a-InZnO (In:Zn = 1:3), O atom (bonded to 2 In and 2 Zn; 3.88 Å from the defect) at an O vacancy (charge +2; the missing O was bonded to 1 In and 3 Zn; nearest metals Zn at 2.1 Å, Zn at 2.1 Å, In at 2.5 Å, Zn at 2.8 Å and In at 3.3 Å)
functional: r²SCAN
remark: not checked against measurements; a learned potential made the glass; without the cell's charged background, about 0.2 eV higher per unit of positive charge; with the core hole its sign may differ
O 1s XPS binding energy shift (initial-state approximation) referenced to the mean of all O sites in the defect-free film: 0.00 eV
initial-state O 1s core-level binding energy shift relative to the same atom in the defect-free structure: -0.10 eV

amorphous In-Ga oxide (In:Ga = 1:2), O atom (bonded to 3 In and 1 Ga; 3.08 Å from the defect) at interstitial H (charge -1; as H on metal; nearest metals In at 1.8 Å, Ga at 2.3 Å, Ga at 2.5 Å, In at 3.0 Å and In at 3.1 Å)
functional: r²SCAN
remark: not checked against measurements; a learned potential made the glass; usually not the lowest form at this charge; without the cell's charged background, about 0.2 eV higher per unit of positive charge; with the core hole its sign may differ
O 1s XPS binding energy shift (initial-state approximation) referenced to the mean of all O sites in the defect-free film: -0.25 eV
initial-state O 1s core-level binding energy shift relative to the same atom in the defect-free structure: -0.11 eV

a-InGaZnO (In:Ga:Zn = 2:1:3), O atom (bonded to 2 In and 2 Zn; 2.52 Å from the defect) at an O vacancy holding one H (charge +1; as H on metal; the missing O was bonded to 4 In; nearest metals In at 2.1 Å, In at 2.2 Å, In at 2.4 Å, In at 2.7 Å and Zn at 3.0 Å)
functional: r²SCAN
remark: not checked against measurements; a learned potential made the glass; without the cell's charged background, about 0.2 eV higher per unit of positive charge; with the core hole its sign may differ
O 1s XPS binding energy shift (initial-state approximation) referenced to the mean of all O sites in the defect-free film: 0.22 eV
initial-state O 1s core-level binding energy shift relative to the same atom in the defect-free structure: 0.41 eV

amorphous In-Zn oxide (In:Zn = 2:1), O atom (bonded to 3 In and 1 Zn; 2.91 Å from the defect) at an O vacancy holding one H (charge +1; as H on metal; the missing O was bonded to 3 In and 1 Zn; nearest metals In at 2.1 Å, In at 2.2 Å, In at 2.5 Å, Zn at 2.7 Å and In at 3.6 Å)
functional: r²SCAN
remark: not checked against measurements; a learned potential made the glass; includes a lasting rearrangement of the glass; without the cell's charged background, about 0.2 eV higher per unit of positive charge; with the core hole its sign may differ
O 1s XPS binding energy shift (initial-state approximation) referenced to the mean of all O sites in the defect-free film: -0.11 eV
initial-state O 1s core-level binding energy shift relative to the same atom in the defect-free structure: 0.08 eV

a-GaZnO (Ga:Zn = 2:1), O atom (bonded to 1 Ga and 2 Zn; 3.79 Å from the defect) at an O vacancy holding two H (charge 0; as two H on metals; the missing O was bonded to 3 Ga; nearest metals Ga at 1.8 Å, Ga at 2.1 Å, Ga at 2.2 Å, Zn at 3.4 Å and Ga at 3.5 Å)
functional: r²SCAN
remark: not checked against measurements; a learned potential made the glass; with the core hole its sign may differ
O 1s XPS binding energy shift (initial-state approximation) referenced to the mean of all O sites in the defect-free film: -0.37 eV
initial-state O 1s core-level binding energy shift relative to the same atom in the defect-free structure: 0.06 eV

a-InGaO (In:Ga = 1:5), O atom (bonded to 3 Ga; 2.50 Å from the defect) at an O vacancy with two H 3.9 and 4.1 Å away (charge 0; as two H on metals; the missing O was bonded to 3 Ga; the metals nearest to the vacant site are Ga at 2.1 Å, Ga at 2.1 Å, Ga at 2.8 Å, Ga at 2.9 Å and Ga at 2.9 Å)
functional: r²SCAN
remark: not checked against measurements; a learned potential made the glass; includes a lasting rearrangement of the glass; with the core hole its sign may differ
O 1s XPS binding energy shift (initial-state approximation) referenced to the mean of all O sites in the defect-free film: -0.23 eV
initial-state O 1s core-level binding energy shift relative to the same atom in the defect-free structure: -0.28 eV

amorphous In-Ga oxide (In:Ga = 2:1), O atom (bonded to 2 In and 1 Ga; 3.40 Å from the defect) at interstitial H (charge +1; as a hydroxyl; nearest metals In at 2.4 Å, In at 2.4 Å, In at 2.7 Å, Ga at 2.7 Å and Ga at 2.9 Å)
functional: r²SCAN
remark: not checked against measurements; a learned potential made the glass; without the cell's charged background, about 0.2 eV higher per unit of positive charge; with the core hole its sign may differ
O 1s XPS binding energy shift (initial-state approximation) referenced to the mean of all O sites in the defect-free film: -0.34 eV
initial-state O 1s core-level binding energy shift relative to the same atom in the defect-free structure: 0.07 eV

a-GaZnO (Ga:Zn = 5:1), O atom (bonded to 3 Ga and 1 Zn; 3.95 Å from the defect) at an O vacancy with one H 2.9 Å away (charge -1; as H on metal; the missing O was bonded to 3 Ga; the metals nearest to the vacant site are Ga at 1.6 Å, Ga at 1.6 Å, Ga at 2.1 Å, Ga at 3.4 Å and Ga at 3.4 Å)
functional: r²SCAN
remark: not checked against measurements; a learned potential made the glass; metals trap two of the electrons; without the cell's charged background, about 0.2 eV higher per unit of positive charge; with the core hole its sign may differ
O 1s XPS binding energy shift (initial-state approximation) referenced to the mean of all O sites in the defect-free film: -0.11 eV
initial-state O 1s core-level binding energy shift relative to the same atom in the defect-free structure: -0.05 eV

a-GaZnO (Ga:Zn = 1:2), O atom (bonded to 1 Ga and 2 Zn; 3.48 Å from the defect) at an O vacancy (charge 0; the missing O was bonded to 1 Ga and 2 Zn; nearest metals Ga at 1.5 Å, Zn at 1.5 Å, Zn at 1.9 Å, Ga at 3.0 Å and Zn at 3.3 Å)
functional: r²SCAN
remark: not checked against measurements; a learned potential made the glass; with the core hole its sign may differ
O 1s XPS binding energy shift (initial-state approximation) referenced to the mean of all O sites in the defect-free film: -0.26 eV
initial-state O 1s core-level binding energy shift relative to the same atom in the defect-free structure: -0.08 eV

a-InGaZnO (In:Ga:Zn = 1:4:1), O atom (neighbours Ga at 1.81 Å (which has 4 O), Zn at 1.88 Å (4 O), Zn at 2.05 Å (4 O); 2.63 Å from the defect) at an O vacancy (charge +2; the missing O was bonded to 2 In and 1 Ga; nearest metals In at 2.3 Å, Ga at 2.7 Å, In at 2.8 Å, Ga at 3.1 Å and Ga at 3.3 Å)
functional: r²SCAN
remark: not checked against measurements; a learned potential made the glass; without the cell's charged background, about 0.2 eV higher per unit of positive charge; with the core hole its sign may differ
O 1s XPS binding energy shift (initial-state approximation) referenced to the mean of all O sites in the defect-free film: -0.43 eV
initial-state O 1s core-level binding energy shift relative to the same atom in the defect-free structure: -0.61 eV

a-GaZnO (Ga:Zn = 1:5), O atom (bonded to 4 Zn; 3.84 Å from the defect) at an O vacancy (charge +2; the missing O was bonded to 4 Zn; nearest metals Zn at 2.3 Å, Zn at 2.4 Å, Zn at 2.6 Å, Zn at 3.3 Å and Zn at 3.4 Å)
functional: r²SCAN
remark: not checked against measurements; a learned potential made the glass; without the cell's charged background, about 0.2 eV higher per unit of positive charge; with the core hole its sign may differ
O 1s XPS binding energy shift (initial-state approximation) referenced to the mean of all O sites in the defect-free film: 0.65 eV
initial-state O 1s core-level binding energy shift relative to the same atom in the defect-free structure: 0.08 eV

amorphous In2O3, O atom (bonded to 4 In; 3.11 Å from the defect) at two interstitial H from a split H2 (charge 0; as one H on metal and a hydroxyl; the metals nearest to either H are In at 1.7 Å, In at 2.7 Å, In at 2.8 Å, In at 2.9 Å and In at 3.2 Å)
functional: r²SCAN
remark: not checked against measurements; a learned potential made the glass; includes a lasting rearrangement of the glass; with the core hole its sign may differ
O 1s XPS binding energy shift (initial-state approximation) referenced to the mean of all O sites in the defect-free film: 0.24 eV
initial-state O 1s core-level binding energy shift relative to the same atom in the defect-free structure: -0.06 eV

a-InGaO (In:Ga = 1:1), O atom (bonded to 2 In and 2 Ga; to 1 In and 2 Ga without the defect; 4.00 Å from the defect) at interstitial H (charge +1; as a hydroxyl; nearest metals Ga at 2.5 Å, In at 2.7 Å, In at 2.7 Å, Ga at 2.8 Å and In at 3.1 Å)
functional: r²SCAN
remark: not checked against measurements; a learned potential made the glass; without the cell's charged background, about 0.2 eV higher per unit of positive charge; with the core hole its sign may differ
O 1s XPS binding energy shift (initial-state approximation) referenced to the mean of all O sites in the defect-free film: 0.29 eV
initial-state O 1s core-level binding energy shift relative to the same atom in the defect-free structure: 0.01 eV

a-InGaZnO (In:Ga:Zn = 5:1:6), O atom (bonded to 2 In and 1 Zn; 3.33 Å from the defect) at an O vacancy (charge +2; the missing O was bonded to 4 Zn; nearest metals Zn at 2.5 Å, Zn at 2.6 Å, Zn at 2.6 Å, Zn at 2.9 Å and Zn at 3.0 Å)
functional: r²SCAN
remark: not checked against measurements; a learned potential made the glass; without the cell's charged background, about 0.2 eV higher per unit of positive charge; with the core hole its sign may differ
O 1s XPS binding energy shift (initial-state approximation) referenced to the mean of all O sites in the defect-free film: 0.03 eV
initial-state O 1s core-level binding energy shift relative to the same atom in the defect-free structure: 0.06 eV

a-GaZnO (Ga:Zn = 1:1), O atom (bonded to 2 Ga and 1 Zn; 3.47 Å from the defect) at interstitial H (charge -1; as H on metal; nearest metals Zn at 1.7 Å, Zn at 1.7 Å, Ga at 3.1 Å, Ga at 3.2 Å and Ga at 3.4 Å)
functional: r²SCAN
remark: not checked against measurements; a learned potential made the glass; usually not the lowest form at this charge; without the cell's charged background, about 0.2 eV higher per unit of positive charge; with the core hole its sign may differ
O 1s XPS binding energy shift (initial-state approximation) referenced to the mean of all O sites in the defect-free film: -0.17 eV
initial-state O 1s core-level binding energy shift relative to the same atom in the defect-free structure: -0.06 eV

a-InGaZnO (In:Ga:Zn = 3:2:1), O atom (bonded to 2 In and 1 Ga; 2.56 Å from the defect) at interstitial H (charge -1; as H on metal; nearest metals Ga at 1.6 Å, Zn at 1.8 Å, Ga at 2.9 Å, Ga at 3.2 Å and In at 3.4 Å)
functional: r²SCAN
remark: not checked against measurements; a learned potential made the glass; usually not the lowest form at this charge; without the cell's charged background, about 0.2 eV higher per unit of positive charge; with the core hole its sign may differ
O 1s XPS binding energy shift (initial-state approximation) referenced to the mean of all O sites in the defect-free film: -0.20 eV
initial-state O 1s core-level binding energy shift relative to the same atom in the defect-free structure: -0.17 eV